First-principles data

1. Lu2Sc2O4(OH)2Se [R-3m]: DFT-r2SCAN r2SCAN electronic dielectric constant 4.65
2. orthorhombic La4Bi2MgO4 [Cmce, No. 64]: HSE06 with spin-orbit coupling calculated band-gap energy 0.24 eV
3. tetragonal Cu2MoO4 [I-4, No. 82]: DFT-r2SCAN heat of formation -1.33 eV atom⁻¹
4. cubic ScAgSi [F-43m, No. 216]: r²SCAN+rVV10 volume per atom 19.7 Å3/atom
5. orthorhombic Cu3MoAsSe3 [Pma2, No. 28], (1 2 0) facet: DFT-r2SCAN surface energy σ 0.53 J/m2
6. monoclinic Hf4AsN4Te [P2/c, No. 13], (1 0 0) facet: DFT-r2SCAN surface energy σ 0.72 J/m2
7. cubic CoBe4Al [F-43m, No. 216], (3 3 1) facet, spin-restricted: DFT-r2SCAN (remark: may be polar) surface energy σ 2.78 J/m2
8. trigonal SrPb2TeSe2 [P-3m1, No. 164]: r²SCAN+rVV10 crystal density 6.96 g/cc, energy relative to competing phases 25 meV per atom, cohesive energy (E_coh) 3.84 eV atom⁻¹
9. rhombohedral Pd8Zr27N24 [R32, No. 155]: DFT-r2SCAN volume per atom 13.0 Å3/atom
10. ScCuBe3Zn [P-6m2]: DFT-r2SCAN heat of formation -0.21 eV atom⁻¹
11. monoclinic HgZn37MnPtTe40 [Pm, No. 6]: r²SCAN+rVV10 heat of formation -0.50 eV atom⁻¹
12. La3Bi5O8I4Cl4 [Pmm2], Pb on Bi's site: the study of a defect (r²SCAN+rVV10, against HSE06's band edges) ΔEf of the defect at midgap under optimal growth conditions for its formation 0.16 eV
13. hexagonal KAu2 [P6/mmm, No. 191]: r²SCAN+rVV10 crystal density 8.96 g/cc, cohesive energy (E_coh) 3.02 eV atom⁻¹, DOS at the Fermi level 0.197 per eV per atom
14. orthorhombic Y2Se2S [Pnma, No. 62]: r²SCAN+rVV10 calculated band-gap energy 0.79 eV
15. monoclinic Tl2OsO5 [P2_1/c, No. 14]: DFT-r2SCAN shear modulus of elasticity 7 GPa, elastic modulus 17 GPa
16. monoclinic Ba3Fe2O8 [C2/m, No. 12]: r²SCAN+U shear modulus of elasticity 28 GPa, elastic modulus 76 GPa
17. triclinic Hg3Ga2Sn6I14Br2Cl8 [P-1, No. 2], (0 0 1) facet: HSE06, as a correction to r²SCAN ionisation energy calculated with HSE06 7.77 eV, HSE06 electron affinity 4.82 eV
18. tetragonal K2Na3In4I9 [I4/mmm, No. 139], H_{i}: r²SCAN+rVV10, against HSE06's band edges defect donor level below the conduction band edge 1.46 eV, acceptor ionization energy 0.32 eV, distance of the deepest charge transition level from the closer band edge 0.32 eV, E_f(H_i⁺, EF = E_VBM) 1.59 eV
19. orthorhombic CaMgSnS4 [Pmc2_1, No. 26]: r²SCAN+rVV10 net magnetic moment μ 0.00 μ_B/atom
20. tetragonal EuAl4 [I4/mmm, No. 139]: DFT-r2SCAN bulk elastic modulus 61 GPa
21. triclinic NiAlO(AsO4) [P-1, No. 2]: r²SCAN+U crystal density 4.82 g/cc, energy relative to competing phases 15 meV per atom
22. rhombohedral NiPtO3 [R-3, No. 148], face: (0 1 2): r²SCAN+U OH adsorption free energy 1.65 eV
23. monoclinic EuP5O14 [P2_1/c, No. 14]: DFT-r2SCAN heat of formation -2.44 eV atom⁻¹
24. monoclinic Na9CaZr24N36 [P2/m, No. 10], H_{i}: DFT-r2SCAN binding energy of a single interstitial H atom 2.02 eV, effective volume of one added hydrogen atom -1.6 Å3, change in total magnetic moment of the cell on adding one H atom 0.00 μ_B